{"formula": "wurtzite MgTe", "sg": "P63mc", "xc": "DD-r²SCANH with spin-orbit coupling", "difference between the lowest direct and fundamental band gaps (E_dir − E_g) in DD-r2SCANH [eV]": 0.00}
{"formula": "Cs2 In1 O4 P1", "sg": "P2_13", "xc": "HSE06 hybrid DFT", "net magnetic moment μ [μB per atom]": 0.00}
{"formula": "Zr2O", "sg": "Pnnm", "xc": "r2SCAN meta-GGA", "rigidity modulus [GPa]": 102, "Young's modulus of elasticity [GPa]": 254}
{"formula": "AgAuSiSe3", "sg": "P21/c", "xc": "AMSET without the carriers' screening of phonons (r²SCAN's bands fitted to HSE06's, with spin-orbit coupling)", "electron mobility at 600 K (AMSET) [cm² V⁻¹ s⁻¹]": 10, "(S²σ)_max (n-type, T = 600 K, AMSET) [μW/(cm K²)]": 13.3, "AMSET thermopower at n = 10¹⁹ cm⁻³ and T = 600 K [μV K⁻¹]": -473, "peak dimensionless figure of merit for electron carriers at 600 K with an assumed phonon thermal conductivity κ_ph": 0.54, "AMSET electron mobility along the second-best axis at 600 K [cm² V⁻¹ s⁻¹]": 2, "electron POP scattering rate at 600 K (undoped crystal) [per ps]": 190.3}
{"formula": "Au3 Gd1 O6", "sg": "P-1", "xc": "HSE06 hybrid DFT", "calculated fundamental gap including spin–orbit effects [eV]": 2.10}
{"formula": "KMgAs", "sg": "P4/nmm", "case": "temperature: 300", "xc": "Boltzmann equation in PET-MAD, on a structure that the potential relaxed and DFT didn't", "Tr(κ_L)/3 at 300 K (BTE, ML interatomic potential) [W/mK]": 4.33, "phonon thermal conductivity in the direction of highest conductivity at 300 K from Boltzmann transport calculations with an ML potential [W/mK]": 5.60, "smallest eigenvalue of κ_lat (ML potential, phonon BTE, T = 300 K) [W/mK]": 1.81, "ratio of largest to smallest principal lattice thermal conductivity at 300 K from the phonon Boltzmann equation with a machine-learnt potential": 3.09, "average lattice thermal conductivity without isotope scattering at 300 K from the Boltzmann transport equation with a machine-learned interatomic potential [W/mK]": 4.40, "average phonon broadening relative to mode frequency at 300 K from the BTE with a machine-learning force field [%]": 1.50}
{"formula": "YbNiSi2", "sg": "Cmcm", "xc": "r2SCAN meta-GGA", "phonon-limited electrical resistivity at 300 K in the lowest-resistivity direction [μΩ cm]": 16.45, "resistivity anisotropy ρ_max/ρ_min": 2.16, "phonon-limited resistivity at 77 K from the Ziman formula (r2SCAN) [μΩ cm]": 3.11, "r2SCAN relative temperature coefficient of the electron-phonon resistivity, d(ln ρ)/dT, at 300 K [% per K]": 0.376, "τ_Drude (300 K, r2SCAN) [fs]": 12.6, "ħω_p (r²SCAN) [eV]": 4.26}
{"formula": "Ge2SeS", "sg": "Pmc21", "case": "temperature: 300", "xc": "derived from AMSET without the carriers' screening of phonons (r²SCAN's bands fitted to HSE06's, with spin-orbit coupling), and from the phonons' Boltzmann equation (r²SCAN+rVV10)", "ZT_max (n-type, T = 900 K, κ_ph scaled from 300 K)": 1.33}